rhombohedral Na3 Os2 Sb5 (#166) by r²SCAN → net spin moment 0.00 μB per atom
ErZrSbO5 (P21/c) by r2SCAN+rVV10 (remark: 4f moments left out) → net spin moment 0.00 μB per atom
trigonal Nb7 S8 (#156) by r²SCAN (remark: the magnetic order is undecided) → net spin moment 0.00 μB per atom
tetragonal Bi2 Fe1 W1 (#129) by r2SCAN+rVV10 (remark: the magnetic order is undecided) → net spin moment 0.68 μB per atom
monoclinic Cu3 F2 O6 Se2 (#12) by r2SCAN+U+rVV10 → net spin moment 0.00 μB per atom
rhombohedral B2 Co3 Ta1 (#166) by r²SCAN → net spin moment 0.00 μB per atom
triclinic Ca1 Mn3 Sc5 (#1) by r²SCAN → net spin moment 0.00 μB per atom
orthorhombic Cu1 In1 O3 (#62) by r2SCAN+U → net spin moment 0.00 μB per atom
tetragonal As2 Se1 Zn4 (#115) by r2SCAN+rVV10 → net spin moment 0.00 μB per atom
monoclinic Nb1 Ni3 Se5 (#8) by r2SCAN+rVV10 (remark: the magnetic order is undecided) → net spin moment 0.00 μB per atom
ScNi2Ge2 (I4/mmm) by r²SCAN → net spin moment 0.00 μB per atom
monoclinic Ag1 Lu1 Sr1 Te3 (#11) by r2SCAN+rVV10 → net spin moment 0.00 μB per atom